Computed values

formula & space group & case & theory & remark & E$_{vac}$ − E$_{CBM}$ [eV] & experiment \\
\hline
tetragonal MgO (100) surface & P4$_{2}$/mnm & 13.9-Å-thick slab & PBEsol+D3(BJ) & - & 2.6 & MgO (Fm-3m): electron affinity = 1.2 eV \\
tetragonal GaAl$_{4}$As$_{5}$ (100) surface & I-4 & 13.5-Å-thick slab & hybrid DFT (HSE06) & - & 4.2 & - \\
orthorhombic InGaN$_{2}$ (010) surface & Pmc2$_{1}$ & 5.9-Å-thick slab & HSE06@PBE & - & 4.3 & - \\
monoclinic Ga$_{3}$AlAs$_{3}$Sb (010) surface & Cm & 4.1-Å-thick slab & DFT (PBEsol) & - & 3.7 & - \\
monoclinic MoWS$_{4}$ & C2/m & freestanding sheet, 2-layer-thick film & DFT (PBE) & - & 4.1 & - \\
orthorhombic LiCuBr$_{2}$ (100) surface & Pmn2$_{1}$ & 8.0-Å-thick slab & DFT (LDA) & - & 3.0 & - \\
Sb2Se2Te & R3m & sheet, 2 layers & HSE06@PBE & doubtful & 4.9 & - \\
rock-salt BaTe (110) surface & - & 4.9-Å-thick slab & DFT (PBE) & - & 1.1 & BaTe (cubic, Fm-3m): electron affinity = 1.43 eV (298 K) \\
cubic TiPtSi (110) surface & F-43m & 10.4-Å-thick slab & DFT (PBE) & - & 4.1 & - \\
Mg2AsI & R3m & (11-20) surface, 8.8 Å film & DFT (PBE) & - & 3.7 & - \\
monoclinic HfPtS$_{4}$ & P2/m & freestanding sheet, layer number N = 1 & PW91 & doubtful: the cell's symmetry or starting geometry may have kept it from a lower structure & 5.3 & - \\
AlScO3 & P3m1 & sheet, 1 layer & PBE+D3(BJ) & doubtful & 6.5 & - \\